Compound, Symmetry, Theory, K_0 [GPa]
intermetallic HfMo7, Im-3m, DFT (r2SCAN), 247